We ran PBEsol+U on CaCoRuO6 [P312] and found that its electronic permittivity is 14.9, its ionic permittivity is 7.00, its refractive index is 3.86, its birefringence is 1.550, its reflectance below the gap is 0.346 and its electronic polarisability is 20.7 Å³ per formula unit.